Simulation summary

DFT-PBEsol predicts that ordered Al₀.₆₂₅Ga₀.₃₇₅N [C222, No. 21] (ε_[100] = -0.75%, uniaxial) has a strain energy of 0.779 meV atom⁻¹ and an axial stress under uniaxial loading (tensile positive) of -3.693 GPa.
hybrid DFT (HSE06) predicts that Sr₂GaP₂O₈F₂ [P2₁/c, No. 14] (ε_biax = +1.5% in the (001) plane) has a strain energy of 2.518 meV atom⁻¹ and a ⟨σ∥⟩ (tension positive) of 2.022 GPa.
PET-OMAD-S (machine-learned potential) predicts that ordered Ga₀.₈Al₀.₂As₀.₄Sb₀.₆ [Imm2, No. 44] (+2% biaxial (100) strain at constant perpendicular cell length) has a strain energy of 8.205 meV atom⁻¹ and a ⟨σ∥⟩ (tension positive) of 2.420 GPa.
rigid-ion Morse (force field) predicts that SnSi3O8 [Immm] (-0.75% uniaxial strain along [100]) has a strain energy of 0.650 meV atom⁻¹ and an axial stress under uniaxial loading (tensile positive) of -3.036 GPa.